DFT results

DFT (LDA) gives CaTiO3 crystallized in a perovskite lattice ((111) film at 0% biaxial strain, space group Pnma, pseudocubic axes a ≤ b ≤ c) (remark: the same calculation in r2SCAN+rVV10 missed its lab check; functionals disagree on whether it's polar; r2SCAN+rVV10 missed a lab check of how strain shifts anatase's soft mode) an a-axis soft-mode contribution normalized to the a-axis ionic dielectric constant of 0.25.